Computed values

crystal & symmetry & case & functional & effective mass of electrons [m0] & observed \\
\hline
O8 Pb1 Si2 Sn1 & Pm & with the lattice vectors of SnGeSi₂O₈ & PBEsol & 0.40 & - \\
Bi3 Ge1 Sb1 Te7 & P3m1 & +1.2% isotropic strain within the (0001) plane & LDA & 0.12 & - \\
chalcopyrite magnesium silicon phosphide & - & +0.8% uniaxial strain parallel to [001] & SCAN & 0.35 & - \\
titanium dioxide & Fd-3m & -2.25% isotropic strain within the (110) plane & RPBE & 0.98 & unstrained TiO2 (anatase, I41/amd): electron mass = 1 m_e (smallest effective mass, slightly oxygen-deficient) \\